Simulation summary

Within rVV10, monoclinic La4Al3In (space group No. 12) (remark: doubtful: it includes the strain energy of another functional's geometry) is found to have a formation energy per atom of -0.4 eV/atom.